r2SCAN+rVV10 predicts that the band of the wag of SiH2 bonded to C and Ge (mixed with the rock of CH3 bonded to Si; Si-C stretch of CH3 bonded to Si; one mode per cell) at the reacting site after the step SiH3CH3(g) → SiH2CH3* + H* (at the two atoms of one dimer (bare Si and bare Ge)) on clean (2 × 1) Si(001) surface (2.4 nm² surface cell) (remark: not checked against measurements; the product may have lower forms) has an IR intensity per cell with the field normal to the surface of 7.3 km/mol.

PBEsol predicts that the band of the antisymmetric C-H stretch of CH2 bonded to C and N (one mode per cell) at the reacting site after the step O-H* + (O)2Hf(NEtMe)2* → (O)3Hf(NEtMe)* + HNEtMe (earlier: Hf(NEtMe)4 binds at O-H and loses NEtMe as HNEtMe, then the grafted group loses NEtMe as HNEtMe to another O-H) on OH-terminated amorphous SiO2 (4.1 OH nm⁻²) (1.5 nm² surface cell) (remark: not checked against measurements; one small patch, and a learned potential made the glass; the product may have lower forms; rough, from few k-points) has a per-cell infrared absorption intensity summed over x and y in the surface plane of 16 km/mol.

PBEsol gives the band of the O-H stretch of OH bonded to Ga (mixed with the O-H stretch of OH bonded to In and Zr; one mode per cell) at the reacting site after the step O-ZrCl3* + H2O → O-ZrCl2(OH)* + HCl (earlier: ZrCl4 binds at O-H and loses Cl as HCl) on OH-terminated amorphous InGaZnO4 (6.9 OH nm⁻²) (1.2 nm² surface cell) (remark: not checked against measurements; one small patch, and a learned potential made the glass; other bonds also changed, which the equation doesn't show; the product may have lower forms) an IR intensity per cell with the field normal to the surface of 16 km/mol.

PBEsol predicts that the band of the bend of OH bonded to two Al (mixed with the Mo-F stretch of F bonded to Mo; the 4th highest in wavenumber of 4 such; one mode per cell) at the reacting site after the step O-H* + MoF6 → O-MoF5* + HF on hydroxylated α-Al2O3(0001), with 15.3 bridging OH per nm² (1.4 nm² cell) (remark: not checked against measurements; the product may have lower forms; less sure, as it couples to atoms that were held; rough, from few k-points) has a per-cell infrared absorption intensity summed over x and y in the surface plane of 260 km/mol.

rev-vdW-DF2 gives the band of the skeletal bend at Ru bonded to C and 9 Ru (mixed with the skeletal bend at CH bonded to two C, Pt and Ru; skeletal bend at C bonded to three C and Pt; one mode per cell) at the reacting site after the step Pt(MeCp)Me3 → C9H15Pt* + H* (Pt(MeCp)Me3 dissociates at a C-H bond of the ring's methyl) on uncovered (0001) face of ruthenium (1.0 nm² surface cell) (remark: not checked against measurements; the product may have lower forms) an IR intensity per cell with the field normal to the surface of 2.2 km/mol.

r2SCAN+rVV10 predicts that the band of the antisymmetric Si-C stretch of CH3 bonded to Si (mixed with the rock of CH3 bonded to Si; 2 modes per cell) at the reacting site after the step O-H* + SiMe3Cl → O-SiMe3* + HCl on HfO2(-111) (monoclinic, hydroxylated, terminal OH 2.3/nm², bridging OH 2.3/nm²) (1.3 nm² surface cell) (remark: not checked against measurements; the product may have lower forms) has an IR intensity per cell with the field normal to the surface of 0.4 km/mol.